{"formula": "a-Ge₂₄Se₅₀Te₂₆", "xc": "r2SCAN+rVV10", "remark": "a learned potential made the glass", "harmonic specific heat at 500 K [J/(g K)]": 0.272, "harmonic specific heat at 600 K [J/(g K)]": 0.273}
{"formula": "a-Sr₀.₂Ti₀.₂O₀.₆", "case": "substitutional nitrogen on the oxygen site (NO)", "xc": "DFT-HSE06", "remark": "this method missed its lab check; a learned potential made the glass; often inside a band", "standard deviation over sites of the vertical charge transition level above the VBM, charge 0 to +1 [eV]": 0.36}
{"formula": "Al₀.₆₂₅Cu₀.₂₅Fe₀.₁₂₅ amorphous alloy", "xc": "DFT-r2SCAN", "remark": "a learned potential made the glass; some cells are partly ordered; this method failed its lab check", "lattice thermal conductivity κL at 300 K [W m-1 K-1]": 0.67}
{"formula": "a-B₀.₆₉Ca₀.₂₁Si₀.₁O₁.₄₄₅", "xc": "r2SCAN+rVV10", "remark": "a learned potential made the glass", "average Born dynamical charge of boron [e]": 2.21, "average Born dynamical charge of calcium [e]": 2.36, "average Born dynamical charge of oxygen [e]": -1.62, "average Born dynamical charge of silicon [e]": 3.23}
{"formula": "Ti₃₃Zr₆₇ amorphous alloy", "xc": "DFT-r2SCAN", "remark": "a learned potential made the glass", "dens. [g/cc]": 5.991, "average number of nearest neighbors per atom": 12.193, "average bond distance [angstrom]": 3.106, "formation energy per atom [eV atom⁻¹]": 0.136}
{"formula": "a-As₃₁Te₆₉", "xc": "r2SCAN+rVV10", "remark": "a learned potential made the glass; this method failed its lab check; its conductivities tend to be low", "thermal conductivity at 300 K from Allen-Feldman theory [W m-1 K-1]": 0.135, "thermal diffusivity coefficient at 300 K [mm²/s]": 0.112}
{"formula": "a-B₀.₄₄N₀.₄₁H₀.₀₈C₀.₀₇ (2.928 g/cc)", "xc": "r2SCAN+rVV10", "remark": "a learned potential made the glass; the glass is under strong stress", "average Born dynamical charge of boron [e]": 1.97, "average Born dynamical charge of carbon [e]": -0.33, "average Born dynamical charge of hydrogen [e]": 0.09, "average Born dynamical charge of nitrogen [e]": -2.10}
{"formula": "a-Ge₃₅Se₃₉Si₂₆", "xc": "r2SCAN+rVV10", "remark": "a learned potential made the glass; this method failed its lab check; its conductivities tend to be low", "vibrational thermal conductivity at 600 K in the Allen–Feldman model [W m-1 K-1]": 0.228}